DFT results

isolated slab with 4 metal-atom layers built from bulk ferroelectric Pca21 ZrO2 in the (101) orientation, polar axis c, with 3 H2O taken up on each face and 1 × (H⁺ taken off on the positive face and H⁺ added on the negative face) per 37 Å² cell
functional: r²SCAN+rVV10
remark: not checked against measurements
interlayer separation Δz between cation planes 1 and 2 (plane 1 at the positive polar surface): 1.642 Å
interlayer separation Δz between cation planes 2 and 3 (plane 1 at the positive polar surface): 1.929 Å
interlayer separation Δz between cation planes 3 and 4 (plane 1 at the positive polar surface): 1.759 Å

slab model of the tetragonal Hf0.5Zr0.5O2 (110) surface (P42/nmc, free-standing, 6 cation layers), indexed on a 3.6 × 3.6 × 5.2 Å cell, Hf and Zr in alternate planes, with 3 H2O taken up on each face per 26 Å² cell
functional: r²SCAN+rVV10
remark: not checked against measurements; some molecules are loosely bound and turn easily; sensitive to the arrangement of H
d_1,2 (cation layers numbered from the higher-E_vac surface): 2.531 Å
d_2,3 (cation layers numbered from the higher-E_vac surface): 2.525 Å
d_3,4 (cation layers numbered from the higher-E_vac surface): 2.534 Å
d_4,5 (cation layers numbered from the higher-E_vac surface): 2.526 Å
d_5,6 (cation layers numbered from the higher-E_vac surface): 2.532 Å

a free-standing (111) film of 8 cation layers cut from polar orthorhombic (Pca21) HfO2, polar axis c, bare
functional: r²SCAN+rVV10
remark: not checked against measurements
interlayer separation Δz between cation planes 1 and 2 (plane 1 at the positive polar surface): 2.945 Å
interlayer separation Δz between cation planes 2 and 3 (plane 1 at the positive polar surface): 2.958 Å
interlayer separation Δz between cation planes 3 and 4 (plane 1 at the positive polar surface): 2.959 Å
interlayer separation Δz between cation planes 4 and 5 (plane 1 at the positive polar surface): 2.959 Å
interlayer separation Δz between cation planes 5 and 6 (plane 1 at the positive polar surface): 2.958 Å
interlayer separation Δz between cation planes 6 and 7 (plane 1 at the positive polar surface): 2.956 Å